Simulation summary

According to DFT-r2SCAN, a neutral O vacancy (VO) in monoclinic Cd2 O5 Te1 (space group C2/c) (O-rich) has an E_form of 1.90 eV.